| crystal | symmetry | case | method | result |
|---|---|---|---|---|
| FePt8 | - | (100) film, about 8 Å thick ({110} on the underlying cubic axes), with Cu for the outermost Pt | r²SCAN | magnetization M 0.5 μB/atom |
| HfTi₄C₅ | I4/mmm, tetragonal | neutral vacant carbon site (VC) (next to 4 Hf and 2 Ti), 50 atoms/cell | r²SCAN | average outward displacement of the defect's nearest neighbors 0.061 angstrom; largest displacement magnitude among host-lattice atoms 0.133 angstrom |
| Sc2SeS | P63/mmc | - | GGA-PBEsol | atomic volume 18 Å³/atom |
| Mg8La | I4/mmm | (110) surface, 6.8 Å film | HSE | calculated band-gap energy 0.0 eV |